We ran r²SCAN+rVV10 on a surface Ge atom (bonded to 3 Ge, and to Si of the adsorbate; 0.1 Å above the adsorbate-free surface's top heavy atom) beside the adsorbed product of the step Ge-H* + SiMe3(NMe2) → Ge-SiMe3* + HNMe2 on H-terminated Ge(100)-(2×1) (one H per dimer atom) (adsorbate coverage of 0.78 per nm²) (remark: the product may have lower forms) and found that its Ge-Ge bond length (min) is 2.46 Å, its d<sub>max</sub>(Ge–Ge) is 2.51 Å and its length of the Ge-Si bond to the adsorbed species is 2.40 Å.